Calculations on TiPtS<sub>2</sub>Se<sub>2</sub> [P2/m] with PBE+D3(BJ) yield a volume of 20 Å³/atom.